Simulation summary

Q: What does CCSD(T)//ωB97X-D3(BJ) give for the electron-induced fragmentation of gas-phase GeBr into Br⁺, a neutral germanium atom and 2 outgoing electrons (remark: not checked against measurements; an atom's spin-orbit lowering may be too small)?
A: The thermodynamic energy threshold E_thr at 0 K is 15.09 eV.

Task: estimate the PBE0-D3(BJ)//ωB97X-D3(BJ) result for the gas-phase dissociative ionization e⁻ + HiPr-amd → (CH3)2CHNHC(CH3)NC(CH3)2 + H⁺ + 2 e⁻ (parent molecule: N,N'-diisopropylacetamidine).
Answer: thermodynamic energy threshold E_thr at 0 K 17.12 eV

Task: estimate the B2GP-PLYP-D3(BJ)//ωB97X-D3(BJ) result for the gas-phase dissociative electron attachment e⁻ + GaMe(SiMe3) → GaMe + SiMe3⁻ (remark: not checked against measurements).
Answer: thermodynamic energy threshold E_thr at 0 K 0.50 eV

Q: What does PBE0-D3(BJ)//ωB97X-D3(BJ) give for the gas-phase ion-pair formation e⁻ + WO(NMe2) → W(NMe2)⁺ + O⁻ + e⁻ (remark: not checked against measurements)?
A: The thermodynamic energy threshold E_thr at 0 K is 12.14 eV.

Task: estimate the PBE0-D3(BJ)//ωB97X-D3(BJ) result for the AlCl(AsH3)⁺ + Cl + 2e⁻ channel in electron ionization of gaseous AlCl2(AsH3) (remark: not checked against measurements).
Answer: thermodynamic energy threshold E_thr at 0 K 11.00 eV

Task: estimate the PBE0-D3(BJ)//ωB97X-D3(BJ) result for gas-phase negative ion formation via e⁻ + TaH2Cl2 → TaHCl2⁻ + H (remark: not checked against measurements; a ground state's spin is unsure).
Answer: thermodynamic energy threshold E_thr at 0 K 1.74 eV

Task: estimate the PBE0-D3(BJ)//ωB97X-D3(BJ) result for the gas-phase dissociative ionization e⁻ + Ir(NMe2)2 → Ir(NMe2) + NMe2⁺ + 2 e⁻ (remark: not checked against measurements; a ground state's spin is unsure; the ion is taken intact, though it has a lower isomer).
Answer: thermodynamic energy threshold E_thr at 0 K 12.05 eV

Task: estimate the PBE0-D3(BJ)//ωB97X-D3(BJ) result for the gas-phase dissociative ionization e⁻ + Hf(NMe2)2(OMe) → Hf(NMe2)2 + OCH3⁺ (rearranged) + 2 e⁻ (remark: not checked against measurements).
Answer: thermodynamic energy threshold E_thr at 0 K 12.27 eV

Task: estimate the ωB97M-V//ωB97X-D3(BJ) result for the gas-phase dissociative ionization e⁻ + Ru(CO)4(OH2) → Ru(CO)3(OH2) + CO⁺ + 2 e⁻ (remark: not checked against measurements).
Answer: thermodynamic energy threshold E_thr at 0 K 15.23 eV

Q: What does ωB97M-V//ωB97X-D3(BJ) give for CH3⁻ formation by electron impact on gas-phase C2H6 (ion-pair channel, with CH3⁺ as co-product) (parent molecule: ethane) (remark: not checked against measurements)?
A: The thermodynamic energy threshold E_thr at 0 K is 13.52 eV.

Q: What does CCSD(T)//ωB97X-D3(BJ) give for dissociative electron capture by gaseous NClBr2 to give NBr2 + Cl⁻ (remark: not checked against measurements)?
A: The thermodynamic energy threshold E_thr at 0 K is -1.94 eV.

Task: estimate the PBE0-D3(BJ)//ωB97X-D3(BJ) result for gas-phase negative ion formation via e⁻ + AsH2I → AsH2⁻ + I (remark: not checked against measurements).
Answer: thermodynamic energy threshold E_thr at 0 K 0.94 eV

Task: estimate the B2GP-PLYP-D3(BJ)//ωB97X-D3(BJ) result for the gas-phase ion-pair formation e⁻ + Ti(MeCp)I3 → Ti(MeCp)I2⁺ + I⁻ + e⁻ (remark: not checked against measurements).
Answer: thermodynamic energy threshold E_thr at 0 K 6.84 eV

Q: What does CCSD(T)//ωB97X-D3(BJ) give for the gas-phase electron-impact dissociative ionization ReO2Cl2 + e⁻ → O⁺ + ReOCl2 + 2e⁻ (remark: not checked against measurements; a large triples correction)?
A: The thermodynamic energy threshold E_thr at 0 K is 19.16 eV.

Q: What does B2GP-PLYP-D3(BJ)//ωB97X-D3(BJ) give for the TeF4⁺ + O + 2e⁻ channel in electron ionization of gaseous TeOF4 (remark: not checked against measurements)?
A: The thermodynamic energy threshold E_thr at 0 K is 13.93 eV.

Q: What does ωB97M-V//ωB97X-D3(BJ) give for the gas-phase ion-pair formation e⁻ + Al(C5Me5)Me → AlMe⁺ + C5Me5⁻ + e⁻ (remark: not checked against measurements)?
A: The thermodynamic energy threshold E_thr at 0 K is 8.25 eV.

Q: What does ωB97M-V//ωB97X-D3(BJ) give for the Ga(OH)⁺ + OH⁻ channel in the electron-impact ion-pair dissociation of gas-phase Ga(OH)2 (remark: not checked against measurements)?
A: The thermodynamic energy threshold E_thr at 0 K is 9.98 eV.

Task: estimate the PBE0-D3(BJ)//ωB97X-D3(BJ) result for the gas-phase electron-impact dissociative ionization SiFClBr + e⁻ → F⁺ + SiClBr + 2e⁻ (remark: not checked against measurements).
Answer: thermodynamic energy threshold E_thr at 0 K 22.06 eV

Q: What does ωB97M-V//ωB97X-D3(BJ) give for the gas-phase dissociative electron attachment e⁻ + CoS → Co⁻ + S (remark: not checked against measurements)?
A: The thermodynamic energy threshold E_thr at 0 K is 2.64 eV.

Q: What does r2SCAN-D4//ωB97X-D3(BJ) give for the gas-phase ion-pair formation e⁻ + SiH2(NHMe2) → SiH(NHMe2)⁺ + H⁻ + e⁻ (remark: not checked against measurements)?
A: The thermodynamic energy threshold E_thr at 0 K is 8.78 eV.

Task: estimate the r2SCAN-D4//ωB97X-D3(BJ) result for the gas-phase ion-pair formation e⁻ + InMe2(OAc) → InMe2⁺ + OAc⁻ + e⁻ (remark: not checked against measurements).
Answer: thermodynamic energy threshold E_thr at 0 K 7.26 eV

Q: What does ωB97M-V//ωB97X-D3(BJ) give for the gas-phase ion-pair formation e⁻ + SiMe(OEt)2 → SiMe(OEt)⁺ + OEt⁻ + e⁻ (remark: not checked against measurements)?
A: The thermodynamic energy threshold E_thr at 0 K is 9.41 eV.

Q: What does B2GP-PLYP-D3(BJ)//ωB97X-D3(BJ) give for the SiFClI⁺ + F + 2e⁻ channel in electron ionization of gaseous SiF2ClI (remark: not checked against measurements)?
A: The thermodynamic energy threshold E_thr at 0 K is 14.31 eV.

Q: What does B2GP-PLYP-D3(BJ)//ωB97X-D3(BJ) give for the gas-phase ion-pair formation e⁻ + Rh(NMe2)3 → Rh(NMe2)2⁺ + NMe2⁻ + e⁻ (remark: not checked against measurements; the double hybrid and the other functionals disagree; a ground state's spin is unsure)?
A: The thermodynamic energy threshold E_thr at 0 K is 9.41 eV.